DFT results

gas-phase reaction BiPh3 + HF → BiPh2F + C6H6 | CCSD(T)//PBE0-D3(BJ) (remark: not checked against measurements; the barrier from the reactants' complex may be much higher) | activation enthalpy at 298 K (one step, from separated reactants) 84.5 kJ/mol